RPBE gives the $\mathrm{C_{i}}$–$\mathrm{Vac_{Al}}$ center in Al$_3$V (space group I4/mmm) (Al vacancy at Wyckoff 2b, D0_22 structure) (remark: not checked against measurements) an E$_f$ − E$_f$,min for C sites, Al-rich limit bounded by zero native defect formation energy of 1.09 eV, an E$_f$ − E$_f$,min for C sites, V-rich limit bounded by zero native defect formation energy of 0.39 eV and a formation energy relative to the most stable C site, at the midpoint of the chemical potential range of 0.74 eV.

DFT-r2SCAN predicts that the $\mathrm{C_{i}}$–$\mathrm{V_{Ti}}$ center in Ti$_5$Si$_3$ (space group P6$_3$/mcm) (V_Ti(6g)) (remark: not checked against measurements; a lower pair with a displaced host atom isn't counted; probably only metastable against splitting into two defects) has an E$_f$ − E$_f$,min for C sites, Ti-rich limit bounded by zero native defect formation energy of 4.80 eV, an E$_f$ − E$_f$,min for C sites, Si-rich limit bounded by zero native defect formation energy of 3.23 eV and a formation energy relative to the most stable C site, at the midpoint of the chemical potential range of 4.01 eV.